Simulation summary

When VSeTe in P3̄m1 is calculated with PBE+D3(BJ), the formation energy per atom is -0.48 eV/atom.
We ran r2SCAN+rVV10 on Sn₃Pb₃C₄Ge₂ in P3m1 (remark: doubtful: it includes the strain energy of another functional's geometry) and found that its formation energy per atom is 0.94 eV/atom.
When LiNbO3-type ZnSnO₃ in R3c is calculated with MACE-MPA-0 (machine-learned potential), the formation energy per atom is -1.68 eV/atom.
We ran PBE+D3 on Sn₅GePb₄ in Imm2 (remark: doubtful: it includes the strain energy of another functional's geometry) and found that its formation energy per atom is 0.19 eV/atom.
We ran PET-OMat-S (machine-learned potential) on WMo₅N₆ in P3̄m1 and found that its formation energy per atom is -0.45 eV/atom.
When LaGaO₃ in Imma is calculated with DFT (PBE), the formation energy per atom is -2.68 eV/atom.
We ran DFT-LDA on HfMo₂ReS₈ in P3m1 (remark: doubtful: it includes the strain energy of another functional's geometry) and found that its formation energy per atom is -0.99 eV/atom.
When LaYCo₂O₆ in P3̄m1 is calculated with DFT (PBEsol) (remark: not the ground state), the formation energy per atom is -2.12 eV/atom.
When CsCdMnF₆ in Imma is calculated with PBE+U, the formation energy per atom is -2.80 eV/atom.
We ran DFT (PBEsol) on AuCuSn₈ in C222 and found that its formation energy per atom is -0.07 eV/atom.
When NaAuTe in P6₃/mmc is calculated with optB88-vdW, the formation energy per atom is -0.51 eV/atom.
We ran DFT (PBEsol) on MnCa₄S₅ in P6̄m2 (remark: doubtful: it includes the strain energy of another functional's geometry) and found that its formation energy per atom is -1.67 eV/atom.